First-principles data

r2SCAN+rVV10 run on PtTiSe2Te2 (space group Cm) finished: average of the 8 shortest interatomic distances from the Ti site = 2.786 Å